formula; space group; system; theory; remark; relative volume variation [%]
ThCr2Si2-type LaCo2P2; I4/mmm; at 4 GPa; r2SCAN; -; -3.126
tetragonal intermetallic TiTaCu; #129; at 9 GPa; r2SCAN; -; -5.023
tetragonal intermetallic LaCoAl5; #123; at 3 GPa; r2SCAN; -; -3.134
BeCd4S5; I-4; at 2 GPa; r2SCAN; -; -2.785
tetragonal intermetallic RhPdZnAl; #99; at 12 GPa; r2SCAN; -; -5.537
tetragonal intermetallic Rh4Ni; #87; at 10 GPa; r2SCAN; -; -3.344
rhombohedral KRhF6 (potassium rhodium fluoride); #148; at 10 GPa; r2SCAN; -; -19.89
tetragonal Cu2CdGeTe4; #121; at 1.5 GPa; r2SCAN; -; -2.696
tetragonal AgIn3As2S2; #115; at 1.5 GPa; HSE06; -; -2.481
tetragonal ordered AlP0.8As0.2; #82; at 1 GPa; r2SCAN; -; -1.104
tetragonal SNF; #114; at 1 GPa; r2SCAN+D3(BJ); -; -5.302
tetragonal intermetallic CaMgIn; #129; at 4 GPa; r2SCAN; -; -8.479
rhombohedral AuGaO2 (gold gallium oxide); #166; at 5 GPa; HSE06; -; -2.716
rhombohedral AlBAs2; #160; at 20 GPa; r2SCAN; -; -14.57
tetragonal AlHf4N4 (aluminum hafnium nitride); #87; at 4 GPa; r2SCAN; -; -1.781
GaAl2P2Sb; I-4m2; at 1 GPa; r2SCAN; -; -1.281
tetragonal Mg2SnSiN4; #121; at 2 GPa; r2SCAN; -; -1.183
tetragonal AgInCl4 (silver indium chloride); #82; at 3 GPa; r2SCAN; -; -17.01
CoNi2Ga3; P4/mmm; at 4 GPa; r2SCAN; -; -2.058
tetragonal MgVGe (magnesium vanadium germanide); #129; at 6 GPa; r2SCAN; -; -5.306
rhombohedral VMo2CrO6 (vanadium molybdenum chromium oxide); #146; at 4 GPa; r2SCAN; -; -1.456
rhombohedral Na2TaBiO6 (sodium tantalum bismuth oxide); #146; at 8 GPa; r2SCAN; -; -5.019
Sc3InN4; I4/mmm; at 4.5 GPa; r2SCAN; -; -2.081
trigonal Cs2PbF6 (cesium lead fluoride); #164; at 1.5 GPa; r2SCAN; -; -5.149
rhombohedral ordered Mg0.75Zn0.25Se; #166; at 7.5 GPa; r2SCAN; -; -8.492
CB4Cl6O; R3m; at 1.5 GPa; r2SCAN+D3(BJ); -; -10.01
InGa2AlO6; R-3; at 5 GPa; r2SCAN; -; -2.529
Cu2Sb-type MnAlGe; -; at 10 GPa; r2SCAN; -; -7.151
tetragonal intermetallic ZrAgGa2; #123; at 1.5 GPa; r2SCAN; -; -1.286
triclinic NO2; #2; at 4 GPa; HSE06+D3; doubtful: two programs disagree under rVV10; -19.03
CaIrSn; P4/nmm; at 4.5 GPa; r2SCAN; -; -5.316
rhombohedral intermetallic V4Mo; #166; at 12 GPa; r2SCAN; -; -5.138